Relaxed structures from a DFT study of S on O's site near the interface of amorphous Al2O3 on monolayer MoS2

They can include metastable forms and reference structures, such as a clean host or a free molecule. Learned potentials proposed many of the starting structures, and made any amorphous part.

A periodic cell (Al60H8Mo16O93S33, charge +3, net moment 1 μB), relaxed in r2SCAN+rVV10:
210
Lattice="12.6898 0 0 0 10.9897 0 0 0 19.6064" pbc="T T T"
S 3.767 1.603 1.537
S 6.937 1.603 1.54
S 10.109 1.6 1.544
S 5.354 4.348 1.533
S 8.523 4.35 1.533
S 11.705 4.351 1.529
S 0.6 7.104 1.514
S 3.779 7.092 1.524
S 6.939 7.098 1.537
S 10.1 7.111 1.53
S 2.191 9.843 1.542
S 5.357 9.846 1.541
S 8.522 9.847 1.54
S 0.57 1.601 1.616
S 2.181 4.346 1.554
S 11.667 9.843 1.557
Mo 2.188 0.686 3.099
Mo 5.35 0.689 3.096
Mo 8.518 0.686 3.096
Mo 11.682 0.675 3.116
Mo 3.771 3.435 3.097
Mo 6.938 3.438 3.093
Mo 10.112 3.444 3.089
Mo 0.595 3.452 3.119
Mo 2.187 6.188 3.077
Mo 5.354 6.176 3.089
Mo 8.524 6.179 3.085
Mo 11.698 6.196 3.068
Mo 0.583 8.927 3.08
Mo 3.778 8.916 3.087
Mo 6.941 8.931 3.094
Mo 10.1 8.931 3.106
S 3.77 1.601 4.645
S 10.106 1.615 4.641
S 2.193 4.374 4.648
S 8.526 4.353 4.647
S 11.695 4.387 4.615
S 0.596 7.1 4.629
S 3.771 7.09 4.643
S 6.94 7.095 4.645
S 10.112 7.095 4.637
S 2.18 9.819 4.615
S 5.353 9.843 4.648
S 0.593 1.603 4.66
S 6.935 1.608 4.652
S 5.357 4.349 4.65
S 8.518 9.847 4.659
S 11.697 9.831 4.659
H 1.967 10.792 6.591
H 8.326 7.111 6.808
H 8.813 1.676 6.956
O 11.355 3.512 7.255
H 3.158 2.382 7.354
O 2.184 2.727 7.395
O 2.237 0.042 7.489
O 11.651 6.637 7.653
O 8.54 6.997 7.747
O 10.569 9.218 7.683
O 12.292 0.713 7.8
O 9.321 1.595 7.768
O 4.674 2.157 7.762
O 0.771 8.967 7.845
Al 12.051 4.935 7.893
O 6.697 4.653 7.988
O 3.939 4.935 8.008
O 1.072 5.398 8.009
Al 11.07 2.002 8.061
Al 10.24 7.626 8.185
Al 12.027 9.943 8.213
Al 1.241 1.421 8.265
Al 2.34 4.227 8.344
Al 0.818 7.224 8.288
O 2.735 7.643 8.316
Al 5.306 3.701 8.368
Al 2.554 9.474 8.443
O 4.521 9.973 8.422
Al 5.143 0.709 8.649
Al 7.142 6.164 8.624
O 5.653 7.247 8.579
Al 4.016 6.531 8.758
O 6.814 1.113 9.07
O 0.34 2.823 9.331
Al 8.542 1.388 9.401
Al 5.522 8.83 9.382
S 10.4 4.809 9.594
O 2.226 1.211 9.71
O 10.625 1.864 9.795
O 10.134 7.326 9.939
O 2.678 3.932 10.039
O 0.261 7.365 9.98
O 12.053 9.956 10.021
O 5.292 3.519 10.174
O 2.173 9.754 10.212
O 9.271 10.933 10.166
O 7.58 6.257 10.345
O 6.866 9.367 10.319
O 4.801 0.72 10.435
O 3.742 6.237 10.51
Al 1.72 2.631 10.623
O 7.986 2.529 10.664
Al 10.99 0.158 10.814
Al 6.161 1.994 10.844
Al 11.824 2.758 10.793
Al 3.131 0.259 10.936
O 4.614 8.643 10.886
Al 0.662 8.915 10.861
Al 11.561 6.857 11.039
Al 4.029 4.537 11.105
Al 8.192 10.081 11.206
Al 8.852 7.164 11.394
O 12.384 1.141 11.456
Al 3.434 7.602 11.647
O 0.533 3.298 11.829
Al 6.809 5.618 11.803
Al 5.618 9.929 11.824
O 9.16 8.811 11.929
O 10.564 3.512 11.951
O 7.015 0.162 12.07
O 2.541 1.719 12.097
Al 8.807 3.114 12.076
O 10.195 6.241 12.116
O 1.76 8.024 12.131
O 12.564 5.745 12.204
O 11.975 8.315 12.201
O 5.288 5.013 12.338
O 3.924 10.453 12.399
O 10.518 10.775 12.539
O 5.829 2.305 12.62
O 2.88 4.367 12.593
O 7.679 4.315 12.67
O 7.7 6.791 12.788
Al 0.705 1.6 12.884
Al 1.011 4.457 13.103
Al 10.94 4.931 13.062
O 8.81 1.815 13.233
Al 0.545 7.157 13.153
O 6.175 8.995 13.242
Al 10.577 9.104 13.18
O 3.993 7.147 13.31
Al 7.042 1.245 13.644
Al 3.189 2.71 13.616
O 1.363 0.046 13.68
Al 10.286 1.028 13.74
Al 6.054 3.815 13.712
Al 3.11 10.817 13.858
Al 3.431 5.582 13.996
O 11.965 1.561 14.081
O 1.455 2.872 14.13
Al 8.077 5.707 14.136
O 1.604 5.897 14.084
Al 4.883 8.365 14.226
O 12.176 4.374 14.277
O 9.617 4.775 14.279
O 4.302 3.886 14.493
O 12.145 7.16 14.615
O 9.423 8.614 14.56
O 3.692 1.287 14.651
O 11.719 9.702 14.735
O 6.838 2.61 14.833
O 6.52 5.24 14.825
Al 7.442 9.134 14.815
O 6.939 10.9 14.841
O 3.601 9.477 14.909
Al 0.22 10.956 15.028
O 9.788 0.41 15.264
Al 12.561 2.837 15.386
O 5.993 8.236 15.558
Al 0.004 5.658 15.679
O 3.64 5.887 15.804
O 8.413 6.537 15.76
Al 10.03 7.172 15.834
Al 12.533 8.377 15.932
Al 9.871 4.359 16.024
Al 9.955 9.816 16.125
O 0.472 1.278 16.222
O 10.78 2.838 16.223
O 1.099 9.656 16.16
Al 4.383 4.34 16.276
Al 4.048 1.438 16.407
O 10.961 5.714 16.368
O 0.633 4.131 16.468
Al 2.84 9.527 16.502
O 8.199 9.611 16.501
Al 6.992 2.75 16.604
Al 7.049 5.498 16.631
O 0.945 7.01 16.604
Al 7.025 0.025 16.691
Al 9.831 1.423 16.714
O 3.313 3.01 16.808
O 8.309 4.122 16.785
O 10.915 8.395 16.757
O 5.7 1.32 16.896
O 5.873 4.083 17.072
Al 2.619 6.619 17.101
O 2.98 0.194 17.19
O 8.136 1.439 17.16
Al 5.535 8.08 17.25
O 3.599 8.152 17.333
O 10.546 0.017 17.533
Al 1.93 3.819 17.606
Al 1.325 0.771 17.655
O 6.29 6.646 17.725
O 5.905 9.799 17.735
H 11.318 10.884 18.115
O 2.604 5.282 18.188
H 5.338 10.264 18.36
O 1.467 2.353 18.528
O 0.374 10.808 18.738
H 0.478 9.86 18.829
H 0.988 2.351 19.376

A periodic cell (Al60H8Mo16O93S33, charge +4), relaxed in r2SCAN+rVV10:
210
Lattice="12.6898 0 0 0 10.9897 0 0 0 19.6064" pbc="T T T"
S 3.601 1.742 1.518
S 6.766 1.744 1.513
S 9.938 1.738 1.514
S 2.009 4.481 1.533
S 5.183 4.489 1.51
S 8.349 4.491 1.504
S 11.535 4.488 1.494
S 0.437 7.242 1.483
S 3.612 7.231 1.503
S 6.767 7.239 1.514
S 9.931 7.251 1.5
S 2.033 9.981 1.529
S 5.189 9.984 1.52
S 8.351 9.988 1.517
S 11.503 9.986 1.527
S 0.4 1.738 1.59
Mo 11.532 6.336 3.031
Mo 0.415 9.065 3.047
Mo 2.02 0.825 3.077
Mo 5.183 0.829 3.071
Mo 8.347 0.831 3.067
Mo 11.512 0.817 3.088
Mo 0.417 3.59 3.094
Mo 3.602 3.576 3.073
Mo 6.768 3.579 3.065
Mo 9.942 3.584 3.056
Mo 2.02 6.321 3.05
Mo 5.186 6.315 3.065
Mo 8.35 6.32 3.055
Mo 3.612 9.054 3.068
Mo 6.772 9.07 3.07
Mo 9.934 9.07 3.072
S 0.421 1.744 4.632
S 3.606 1.741 4.617
S 6.767 1.75 4.623
S 9.934 1.76 4.604
S 2.021 4.507 4.623
S 5.19 4.489 4.623
S 8.354 4.496 4.614
S 11.515 4.525 4.57
S 0.429 7.238 4.586
S 3.604 7.225 4.619
S 6.774 7.234 4.62
S 9.947 7.233 4.599
S 2.008 9.957 4.585
S 5.188 9.984 4.624
S 8.353 9.989 4.627
S 11.529 9.967 4.627
H 1.957 10.768 6.618
H 8.246 7.297 6.872
O 11.6 3.451 7.048
H 9.259 0.521 7.231
H 3.184 2.349 7.363
O 2.225 2.7 7.407
O 11.779 6.68 7.447
O 2.269 0.03 7.499
O 9.454 1.346 7.69
O 8.574 7.023 7.741
O 4.765 2.126 7.758
Al 12.034 4.941 7.788
O 10.581 9.212 7.822
O 12.307 0.688 7.893
Al 11.121 2.055 7.949
O 0.818 8.959 7.87
O 6.75 4.639 8.019
O 3.974 4.907 8.004
O 1.088 5.372 7.993
Al 10.338 7.544 8.041
Al 0.874 7.194 8.247
Al 1.261 1.412 8.293
Al 2.357 4.216 8.343
O 2.801 7.626 8.287
Al 12.08 9.922 8.29
Al 5.351 3.682 8.372
Al 2.625 9.461 8.438
O 4.607 9.967 8.414
O 5.721 7.22 8.58
Al 5.282 0.699 8.653
Al 7.21 6.141 8.661
Al 4.077 6.505 8.747
O 6.952 1.157 9.109
O 0.362 2.798 9.349
Al 8.708 1.593 9.401
Al 5.604 8.815 9.364
O 10.45 2.511 9.539
S 10.405 5.043 9.485
O 2.237 1.18 9.736
O 10.332 6.869 9.752
O 2.7 3.918 10.04
O 0.341 7.297 9.965
O 12.156 9.852 10.098
O 5.325 3.505 10.179
O 6.983 9.394 10.211
O 2.276 9.704 10.215
O 9.467 0.167 10.28
O 4.88 0.713 10.425
O 7.643 6.24 10.399
O 3.821 6.209 10.505
Al 1.729 2.624 10.621
O 8.01 2.602 10.718
Al 6.236 2.002 10.84
Al 11.75 2.821 10.756
Al 3.205 0.251 10.926
O 4.748 8.603 10.899
Al 0.799 8.817 10.865
Al 11.077 10.885 11.011
Al 4.06 4.499 11.106
Al 11.695 6.756 11.074
Al 8.289 10.121 11.101
O 12.195 1.177 11.416
Al 8.857 7.11 11.512
Al 3.549 7.564 11.65
O 9.295 8.777 11.711
O 0.532 3.231 11.841
Al 6.836 5.57 11.841
Al 5.7 9.908 11.838
O 10.588 3.503 12.039
O 7.109 0.099 12.07
O 2.548 1.67 12.098
Al 8.858 3.106 12.14
O 1.865 7.953 12.132
O 12.644 5.686 12.225
O 10.279 6.294 12.173
O 12.085 8.247 12.218
O 5.314 4.96 12.363
O 3.987 10.429 12.388
O 5.898 2.249 12.628
O 2.914 4.303 12.593
O 7.711 4.297 12.748
O 10.584 10.613 12.685
Al 0.674 1.572 12.85
O 7.717 6.759 12.855
Al 1.046 4.397 13.118
Al 10.963 4.909 13.102
O 8.855 1.753 13.243
Al 0.654 7.096 13.182
O 4.069 7.094 13.319
Al 10.688 8.946 13.26
O 6.23 8.956 13.256
Al 7.101 1.189 13.648
Al 3.197 2.651 13.619
O 1.352 10.973 13.628
Al 6.087 3.748 13.736
Al 10.314 0.966 13.772
Al 3.116 10.764 13.826
Al 3.498 5.521 13.996
O 11.99 1.504 14.091
O 1.466 2.82 14.132
O 1.678 5.835 14.095
Al 8.079 5.656 14.205
Al 4.93 8.328 14.236
O 12.21 4.349 14.308
O 9.646 4.777 14.326
O 4.334 3.811 14.498
O 9.458 8.49 14.541
O 3.69 1.223 14.649
O 12.233 7.126 14.624
Al 7.485 9.081 14.819
O 11.74 9.639 14.815
O 6.885 2.551 14.854
O 6.519 5.18 14.879
O 3.624 9.43 14.889
O 6.995 10.847 14.851
Al 0.255 10.905 15.025
O 9.824 0.368 15.303
Al 12.6 2.791 15.395
O 6.033 8.191 15.574
Al 0.035 5.611 15.707
O 3.69 5.823 15.816
O 8.404 6.485 15.834
Al 10.015 7.122 15.907
Al 12.575 8.316 15.97
Al 9.909 4.312 16.056
O 0.517 1.225 16.219
O 10.819 2.792 16.245
O 1.144 9.605 16.166
Al 10.026 9.779 16.156
Al 4.436 4.275 16.277
Al 4.084 1.376 16.397
O 10.99 5.679 16.398
O 0.67 4.08 16.489
Al 2.884 9.474 16.492
O 8.262 9.545 16.495
Al 7.027 2.683 16.626
O 0.986 6.952 16.64
Al 9.866 1.381 16.747
Al 7.069 5.43 16.688
Al 7.076 10.952 16.699
O 3.356 2.95 16.81
O 8.345 4.06 16.816
O 10.944 8.335 16.793
O 5.735 1.248 16.892
O 5.907 4.01 17.117
Al 2.669 6.559 17.11
O 3.026 0.134 17.198
O 8.17 1.377 17.195
Al 5.57 8.031 17.263
O 3.643 8.103 17.33
Al 1.981 3.764 17.607
O 10.583 10.967 17.575
Al 1.371 0.717 17.65
O 6.303 6.592 17.768
O 5.97 9.742 17.76
H 11.379 10.861 18.13
O 2.653 5.225 18.206
H 5.37 10.23 18.335
O 1.519 2.296 18.536
O 0.398 10.773 18.739
H 0.479 9.819 18.793
H 0.935 2.321 19.314

A periodic cell (Al60H8Mo16O93S33, charge +1, net moment 1 μB), relaxed in r2SCAN+rVV10:
210
Lattice="12.6898 0 0 0 10.9897 0 0 0 19.6064" pbc="T T T"
S 3.651 2.047 1.522
S 6.816 2.047 1.531
S 2.042 4.779 1.537
S 5.231 4.788 1.528
S 8.399 4.79 1.537
S 11.567 4.794 1.539
S 0.469 7.542 1.514
S 3.655 7.522 1.521
S 6.814 7.539 1.543
S 9.967 7.552 1.537
S 2.072 10.28 1.546
S 5.244 10.28 1.532
S 0.425 2.048 1.621
S 9.975 2.046 1.55
S 8.392 10.284 1.551
S 11.525 10.283 1.571
Mo 2.069 1.135 3.083
Mo 5.228 1.129 3.081
Mo 8.386 1.131 3.097
Mo 11.54 1.114 3.123
Mo 0.461 3.894 3.119
Mo 3.642 3.872 3.082
Mo 6.81 3.875 3.091
Mo 9.98 3.885 3.101
Mo 2.055 6.622 3.074
Mo 5.23 6.61 3.09
Mo 8.395 6.617 3.092
Mo 11.569 6.642 3.071
Mo 3.664 9.348 3.078
Mo 0.449 9.359 3.083
Mo 6.813 9.367 3.106
Mo 9.966 9.366 3.118
S 0.476 2.032 4.647
S 3.649 2.042 4.629
S 6.8 2.046 4.65
S 9.967 2.053 4.649
S 2.068 4.801 4.646
S 5.224 4.782 4.644
S 11.566 4.845 4.627
S 0.474 7.533 4.631
S 3.642 7.528 4.639
S 9.983 7.53 4.65
S 2.059 10.27 4.591
S 5.223 10.29 4.644
S 8.391 4.789 4.653
S 6.81 7.529 4.655
S 8.387 10.295 4.67
S 11.567 10.268 4.669
H 2.089 10.783 6.605
H 8.335 7.024 6.772
O 11.668 3.285 6.967
H 9.005 0.705 7.051
H 3.106 2.244 7.369
O 2.149 2.589 7.451
O 11.664 6.575 7.579
O 2.212 10.931 7.563
O 9.352 1.315 7.716
Al 11.961 4.822 7.66
O 8.546 6.841 7.703
Al 11.047 1.949 7.798
O 4.672 2.027 7.783
O 12.211 0.603 7.95
O 0.746 8.864 7.917
O 10.508 9.122 7.918
O 6.677 4.497 7.968
O 3.895 4.807 8.005
O 1.003 5.268 7.968
Al 0.762 7.083 8.233
Al 10.23 7.461 8.184
Al 1.178 1.317 8.324
Al 5.266 3.588 8.343
Al 2.272 4.124 8.329
O 2.718 7.515 8.256
Al 12.009 9.826 8.31
Al 2.56 9.336 8.413
O 4.561 9.85 8.415
O 5.648 7.098 8.517
Al 5.161 0.585 8.638
Al 7.138 6.018 8.56
Al 4.009 6.421 8.696
O 6.839 1.034 9.111
Al 5.677 8.718 9.27
Al 8.554 1.455 9.365
O 10.426 2.627 9.433
O 0.341 2.707 9.403
S 10.362 4.473 9.389
O 7.266 9.161 9.693
O 2.099 1.034 9.799
O 10.194 6.935 9.893
O 2.658 3.834 10.031
O 0.298 7.185 9.973
O 12.157 9.802 10.134
O 5.284 3.445 10.174
O 2.302 9.534 10.223
O 9.451 0.141 10.285
O 7.564 6.055 10.296
O 4.759 0.675 10.408
O 3.781 6.181 10.482
Al 1.711 2.536 10.647
O 7.966 2.495 10.677
Al 6.149 1.91 10.809
Al 11.76 2.792 10.766
Al 3.133 0.142 10.927
O 4.914 8.549 10.889
Al 0.755 8.703 10.853
Al 8.207 9.967 10.877
Al 11.611 6.671 11.036
Al 4.008 4.451 11.078
Al 11.04 10.787 11.053
Al 8.865 6.957 11.268
O 12.065 1.141 11.456
Al 3.542 7.59 11.586
O 9.161 8.677 11.657
Al 6.797 5.443 11.772
O 0.508 3.149 11.871
O 7.019 10.873 11.902
O 10.544 3.432 12.027
Al 5.589 9.802 12.01
O 2.508 1.582 12.122
Al 8.823 2.985 12.116
O 1.828 7.893 12.129
O 12.586 5.601 12.221
O 12.022 8.143 12.193
O 10.238 6.278 12.25
O 5.259 4.878 12.359
O 3.883 10.284 12.391
O 5.902 2.113 12.612
O 2.879 4.209 12.562
O 7.662 4.169 12.688
O 7.712 6.645 12.708
O 10.613 10.41 12.73
Al 0.617 1.504 12.884
Al 10.416 8.664 13.005
O 8.845 1.566 13.145
Al 1.019 4.338 13.13
Al 10.924 4.838 13.101
Al 0.615 7.03 13.176
O 4.061 7.063 13.229
O 6.198 8.835 13.336
Al 7.107 1.104 13.637
Al 3.153 2.581 13.646
O 1.293 10.898 13.649
Al 6.046 3.665 13.748
Al 10.301 0.795 13.783
Al 3.538 5.452 13.896
Al 3.052 10.647 13.855
O 11.941 1.448 14.119
Al 8.067 5.604 14.114
O 1.685 5.77 14.053
O 1.425 2.757 14.151
O 12.18 4.303 14.319
O 9.586 4.645 14.29
Al 4.911 8.159 14.32
O 4.28 3.75 14.512
O 9.426 8.351 14.476
O 3.67 1.117 14.613
O 12.268 7.124 14.656
O 6.9 2.47 14.819
O 6.517 5.122 14.793
Al 7.497 8.991 14.841
O 7.002 10.761 14.818
O 3.655 9.347 14.913
O 11.673 9.709 15.142
Al 0.282 10.835 15.116
O 9.739 0.36 15.333
Al 12.543 2.731 15.42
O 3.791 5.925 15.644
O 6.047 8.139 15.637
Al 12.671 5.573 15.726
O 8.362 6.404 15.774
Al 9.945 7.095 15.912
Al 9.84 4.257 16.035
Al 12.545 8.289 16.05
O 1.228 9.477 16.07
Al 10.105 9.776 16.205
O 0.542 1.192 16.254
O 10.783 2.758 16.273
O 10.926 5.629 16.344
Al 4.075 1.286 16.36
Al 4.244 4.311 16.415
O 0.613 4.034 16.515
Al 2.918 9.418 16.529
O 8.304 9.48 16.465
Al 6.964 2.61 16.602
Al 7.001 5.345 16.614
O 3.272 2.8 16.723
O 0.979 6.851 16.688
Al 7.086 10.875 16.695
O 5.723 1.155 16.831
Al 9.822 1.352 16.784
O 8.277 3.988 16.785
O 10.88 8.23 16.855
O 5.818 3.935 17.011
Al 2.712 6.536 16.959
O 3.024 0.074 17.203
O 8.121 1.326 17.211
O 3.663 8.037 17.344
Al 5.593 7.954 17.327
Al 1.952 3.634 17.559
O 10.55 10.955 17.619
Al 1.392 0.687 17.702
O 6.267 6.468 17.741
O 2.971 5.025 17.803
O 6.013 9.661 17.797
H 11.372 10.815 18.141
O 0.348 10.588 18.519
O 1.525 2.252 18.577
H 5.622 10.076 18.579
H 0.55 10.142 19.345
H 1.015 2.283 19.427

A periodic cell (Al60H8Mo16O93S33, charge +2), relaxed in HSE06+D3(BJ):
210
Lattice="12.6898 0 0 0 10.9897 0 0 0 19.6064" pbc="T T T"
S 0.454 7.542 1.543
S 3.634 2.049 1.551
S 6.799 2.045 1.557
S 9.963 2.043 1.573
S 0.416 2.052 1.628
S 2.029 4.784 1.568
S 5.213 4.788 1.555
S 8.382 4.788 1.561
S 11.554 4.792 1.562
S 3.636 7.526 1.554
S 6.796 7.536 1.569
S 9.953 7.55 1.56
S 2.056 10.28 1.573
S 5.223 10.278 1.561
S 8.378 10.282 1.574
S 11.517 10.285 1.589
Mo 2.048 1.135 3.091
Mo 5.212 1.127 3.092
Mo 8.374 1.128 3.104
Mo 11.537 1.118 3.125
Mo 0.447 3.891 3.124
Mo 3.628 3.874 3.095
Mo 6.795 3.873 3.1
Mo 9.968 3.882 3.107
Mo 2.041 6.625 3.089
Mo 5.211 6.611 3.103
Mo 8.381 6.616 3.1
Mo 11.554 6.636 3.08
Mo 0.439 9.365 3.092
Mo 3.642 9.354 3.094
Mo 6.798 9.367 3.113
Mo 9.956 9.368 3.122
S 0.461 2.037 4.64
S 3.631 2.041 4.623
S 6.787 2.043 4.64
S 9.955 2.051 4.639
S 2.049 4.801 4.639
S 5.209 4.781 4.639
S 8.378 4.787 4.643
S 11.549 4.837 4.62
S 0.453 7.537 4.623
S 3.624 7.529 4.636
S 6.796 7.528 4.645
S 9.969 7.528 4.637
S 2.038 10.276 4.589
S 5.208 10.289 4.638
S 8.375 10.292 4.657
S 11.554 10.272 4.655
H 2.058 10.737 6.624
H 8.354 7.063 6.863
O 11.696 3.304 6.979
H 9.145 0.649 7.14
H 3.154 2.262 7.396
O 2.199 2.6 7.451
O 11.685 6.553 7.637
O 2.219 10.909 7.563
Al 12.003 4.808 7.739
O 9.437 1.319 7.765
O 4.714 2.04 7.806
O 8.563 6.891 7.789
Al 11.131 1.972 7.86
O 0.766 8.839 7.924
O 10.549 9.115 7.889
O 12.266 0.601 7.967
O 6.701 4.534 8.048
O 3.937 4.82 8.028
O 1.043 5.27 8.002
Al 1.242 1.319 8.335
Al 0.784 7.072 8.296
O 2.752 7.522 8.319
Al 10.277 7.471 8.257
Al 12.042 9.819 8.321
Al 5.303 3.593 8.394
Al 2.318 4.128 8.354
O 4.587 9.877 8.415
Al 2.55 9.336 8.456
O 5.688 7.133 8.573
Al 5.202 0.6 8.665
Al 7.172 6.042 8.656
Al 4.045 6.422 8.751
O 6.881 1.033 9.097
Al 5.6 8.732 9.342
Al 8.57 1.434 9.388
O 0.386 2.696 9.397
S 10.413 4.451 9.427
O 10.483 2.667 9.465
O 2.234 1.081 9.766
O 2.694 3.837 10.046
O 10.208 7.017 9.964
O 0.3 7.191 10.015
O 12.149 9.781 10.135
O 5.301 3.401 10.204
O 6.979 9.321 10.201
O 2.241 9.599 10.233
O 9.46 0.128 10.301
O 7.593 6.145 10.381
O 4.855 0.6 10.451
O 3.803 6.131 10.51
Al 1.764 2.531 10.65
O 8.004 2.495 10.688
Al 11.821 2.79 10.79
Al 3.174 0.132 10.935
Al 6.198 1.902 10.867
O 4.734 8.534 10.864
Al 0.758 8.71 10.885
Al 11.076 10.811 11.032
Al 4.055 4.422 11.104
Al 11.607 6.692 11.09
Al 8.269 10.041 11.124
O 12.158 1.13 11.413
Al 8.923 7.019 11.391
Al 3.519 7.516 11.618
Al 6.829 5.52 11.849
O 9.232 8.726 11.808
Al 5.674 9.842 11.799
O 0.56 3.149 11.868
O 7.071 0.058 12.026
O 10.591 3.389 12.043
O 2.536 1.567 12.117
Al 8.847 3.022 12.123
O 1.836 7.871 12.13
O 12.613 5.585 12.225
O 12.054 8.159 12.247
O 10.262 6.197 12.252
O 5.294 4.907 12.378
O 3.95 10.307 12.375
O 5.878 2.18 12.634
O 2.93 4.178 12.574
O 7.698 4.209 12.693
O 10.604 10.535 12.694
O 7.758 6.683 12.804
Al 0.678 1.499 12.869
Al 1.064 4.321 13.136
Al 10.968 4.807 13.107
O 8.847 1.654 13.2
Al 0.641 6.989 13.172
O 4.08 7.055 13.249
Al 10.609 8.846 13.215
O 6.233 8.902 13.209
Al 7.094 1.123 13.632
Al 3.202 2.582 13.641
O 1.328 10.892 13.617
Al 10.311 0.898 13.759
Al 6.066 3.676 13.759
Al 3.092 10.681 13.805
Al 3.584 5.44 13.913
O 1.73 5.755 14.032
O 11.981 1.438 14.085
O 1.466 2.737 14.145
Al 8.117 5.569 14.141
Al 4.936 8.266 14.188
O 12.222 4.267 14.319
O 9.634 4.612 14.303
O 4.313 3.745 14.525
O 9.452 8.402 14.542
O 3.703 1.124 14.604
O 12.266 7.026 14.64
O 6.893 2.469 14.829
O 6.558 5.105 14.809
Al 7.492 9.015 14.783
O 6.999 10.772 14.812
O 3.642 9.362 14.859
O 11.695 9.569 14.857
Al 0.254 10.79 15.025
O 9.797 0.303 15.272
Al 12.571 2.693 15.398
O 6.045 8.139 15.52
Al 12.682 5.513 15.727
O 3.793 5.863 15.666
O 8.42 6.363 15.788
Al 9.996 7.041 15.909
Al 9.858 4.218 16.043
Al 12.57 8.218 15.977
O 1.174 9.461 16.044
Al 10.052 9.696 16.098
O 0.509 1.122 16.207
O 10.791 2.705 16.241
Al 4.093 1.262 16.347
Al 4.277 4.277 16.411
O 10.956 5.581 16.378
O 8.274 9.473 16.447
O 0.627 3.98 16.512
Al 2.888 9.392 16.453
Al 6.984 2.597 16.601
Al 7.025 5.326 16.61
Al 9.846 1.284 16.733
O 3.303 2.776 16.731
O 0.993 6.814 16.653
Al 7.083 10.866 16.665
O 8.298 3.965 16.798
O 10.936 8.23 16.785
O 5.734 1.146 16.851
Al 2.72 6.495 16.944
O 5.844 3.923 17.032
O 3.012 0.038 17.151
O 8.151 1.296 17.169
Al 5.579 7.942 17.204
O 3.646 8.023 17.275
Al 1.974 3.6 17.543
O 10.583 10.868 17.519
Al 1.379 0.637 17.641
O 6.273 6.488 17.678
O 5.985 9.636 17.722
O 2.952 5.002 17.83
H 11.371 10.718 18.076
H 5.515 10.063 18.443
O 1.528 2.199 18.538
O 0.357 10.592 18.546
H 0.624 10.068 19.297
H 0.991 2.23 19.354
